Calculated properties

| Crystal | Symmetry | System | Functional | Result |
|---|---|---|---|---|
| ordered AlSb0.25As0.75 | P-43m | - | r²SCAN+rVV10 and r²SCAN | peak electromechanical coupling k² of the shear thickness mode 0.1 %; maximum effective transverse piezoelectric coefficient e31,f 0.07 C m⁻²; largest energy harvesting figure of merit e31,f²/ε 0.1 GPa |
| Sr5V3O12(O2) | P63/m | at a temperature of 300 K | DFT (r2SCAN) | median phonon mean free path for heat conduction 4.9 nm; median phonon group velocity (heat-carrying modes) 2.7 km s⁻¹; median τ of heat-carrying phonons 2.1 ps |
| ordered CuSiAs0.5P1.5 | C2 | - | DFT (r2SCAN) | avg. on-site spring constant k of Cu 121 N/m; avg. on-site spring constant k of Si 202 N/m; avg. on-site spring constant k of As 163 N/m; avg. on-site spring constant k of P 186 N/m |
| MgMnSc4S8 | R3m | at a temperature of 600 K | DFT (r2SCAN) | intragrain lattice thermal conductivity along a for a grain size of 100 nm 1.8 W/m·K; grain-interior phonon thermal conductivity parallel to b at 100 nm grain size 1.8 W/m·K; intragranular κ_lat along the c axis (grain size 100 nm) 1.6 W/m·K |